{"formula": "fragmentation of a C6 chain adsorbed on Mo(110) into surface-bound CCCC and C2", "case": "chain-C6: a chain of bare carbon atoms", "xc": "harmonic transition-state theory on rev-vdW-DF2", "remark": "this method missed its lab check on barriers", "log10 k_fwd (s⁻¹) at 200 °C": 6.9, "log10 k_fwd (s⁻¹) at 300 °C": 8.0, "log10 k_fwd (s⁻¹) at 400 °C": 8.9, "base-10 logarithm of the per-site reverse rate constant in s⁻¹ at 300 °C and unit coverages": 0.1}
{"formula": "the reaction CCN* → CN* + C* on Ru(10-15)", "xc": "harmonic transition-state theory on optB88-vdW//rev-vdW-DF2", "remark": "the same calculation in rev-vdW-DF2 missed its lab check on barriers", "log10 k_fwd (s⁻¹) at 200 °C": 1.9, "log10 k_fwd (s⁻¹) at 300 °C": 3.8, "log10 k_fwd (s⁻¹) at 400 °C": 5.2, "base-10 logarithm of the per-site reverse rate constant in s⁻¹ at 300 °C and unit coverages": -2.2}